Calculated properties

Crystal & Space group & Case & Theory & Remark & Result \\
\hline
TiZrSnS6 & R-3 & R-3 order with 100% unlike pairs & PBE0 & - & theoretical band gap 1.84 eV \\
PdNi2In & #119 & - & SevenNet-l3i5 (machine-learned potential) & - & bulk modulus B0 139 GPa \\
Zr3SSe3Te2 & #156 & - & rev-vdW-DF2 & - & atomic volume 26.3 Å³/atom \\
Pd3Pt2Fe3 & #166 & - & EAM (force field) & not the ground state & Hill shear modulus 25.14 GPa; isotropic Young's modulus in the Voigt–Reuss–Hill (VRH) scheme 72.31 GPa; elastic constant C11 264.3 GPa; elastic constant C12 179.0 GPa; elastic constant C13 143.4 GPa; elastic constant C33 290.9 GPa \\
MnGaAl2 & #139 & - & HSE12s & - & theoretical band gap 0.00 eV \\
TiCo2NiAl2 & Amm2 & - & PBEsol & - & atomic volume 11.9 Å³/atom \\
Pb4Sn3S7 & #44 & -1.5% uniaxial strain along [100] & HSE12 & - & theoretical Eg^dir 0.306 eV; E_strain 2.716 meV atom⁻¹; uniaxial stress (+ tensile, − compressive) -1.657 GPa \\
Mg2AgAlS4 & #40 & - & LDA & doubtful: it includes the strain energy of another functional's geometry & total-energy difference E − E(ordered I-42m) 28.29 meV atom⁻¹ \\
In2ZrCl6 & #148 & on the lattice of In2ZrBr6 & r2SCAN+rVV10 & - & hole effective mass mh* harmonically averaged over directions 1.060 m_e \\
Co3IrNi2 & #10 & - & PBEsol & - & longitudinal wave velocity of the polycrystalline aggregate 5.980 km s⁻¹; S-wave velocity of the polycrystalline material 3.341 km s⁻¹; Debye temperature derived from elastic moduli 495.6 K \\
InGa2NAs2 & Imm2 & - & MACE-MPA-0 (machine-learned potential) & - & bulk modulus B0 72 GPa \\
Ge3Si3N8 & #146 & - & evGW@r2SCAN & - & theoretical band gap 5.57 eV \\